DFT results

We ran PET-OMAD-S (machine-learned potential) on the Sn_La^× defect (site 1 of 2) in Sn5La8Te (I-4) (28-atom cell, from the pure elements) and found that its E_form is 0.78 eV.
When a neutral Al vacancy (site 2 of 2) in LiAgAl2S4 (I-4) (32-atom cell, from the pure elements) is calculated with MACE-MPA-0+D3(BJ) (machine-learned potential), the E_form is 6.17 eV.
We ran MACE-MPA-0 (machine-learned potential) on a neutral Zn vacancy (site 1 of 2) in CdHg4Zn3Te8 (Cmm2) (32-atom cell, from the pure elements) and found that its E_form is 1.20 eV.
When the Ti_Nb^× defect in Mo6NbTi (Amm2) (32-atom cell, from the pure elements) is calculated with OFR2 (remark: doubtful: it includes the strain energy of another functional's geometry), the E_form is -0.01 eV.
When the V_K^× defect (site 2 of 2) in α-ZnK2Br4 (28-atom cell, from the pure elements) is calculated with PBEsol, the E_form is 4.53 eV.
When the V_Ta^× defect (14-fold site) in IrTa8 (I4/mmm) (27-atom cell, Ta-rich) is calculated with r²SCAN, the E_form is 3.77 eV.
We ran SevenNet-l3i5 (machine-learned potential) on the C_i^× defect in Cu2AgY5 (I4/mcm) (32-atom cell, from the pure elements) and found that its E_form is -0.28 eV.
When the Zn_Hg^× defect in Zn3HgSTe3 (Amm2) (32-atom cell, from the pure elements) is calculated with PET-MAD-S 1.6+D3(BJ) (machine-learned potential), the E_form is -0.92 eV.
When the Pd_Ni^× defect in NiPd2Sc (P4/mmm) (32-atom cell, from the pure elements) is calculated with HSE06 (remark: doubtful: it includes the strain energy of another functional's geometry), the E_form is -1.41 eV.
When the V_Pt^× defect (4-fold site) in Pt3RuCa2Si4 (P-4m2) (40-atom cell, from the pure elements) is calculated with r2SCAN+SOC, the E_form is 3.53 eV.
We ran PET-MAD-S 1.6 (machine-learned potential) on the As_Al^× defect in AlIn3As4 (P3m1) (32-atom cell, from the pure elements) and found that its E_form is 2.06 eV.
We ran SCAN+rVV10 on the V_Ag^× defect in Ag3CoC6N6 (P-31m) (32-atom cell, from the pure elements) (remark: doubtful: it includes the strain energy of another functional's geometry) and found that its E_form is 2.23 eV.
We ran optB88-vdW on the V_Mg^× defect in InMg2N (R-3m) (28-atom cell, from the pure elements) (remark: doubtful: it includes the strain energy of another functional's geometry) and found that its E_form is 3.03 eV.
We ran MS-B86bl on a neutral Ba vacancy in BaPtAl2 (Cmcm) (32-atom cell, from the pure elements) (remark: doubtful: it includes the strain energy of another functional's geometry) and found that its E_form is 2.40 eV.
When the Sb_Au^× defect in AuSb (Fm-3m) (32-atom cell, Sb-rich) is calculated with PBEsol (remark: doubtful), the E_form is 0.30 eV.
When the V_Mg^× defect in Cu3IrMg4 (P4/mmm) (32-atom cell, from the pure elements) is calculated with PET-OMat-S (machine-learned potential), the E_form is 1.70 eV.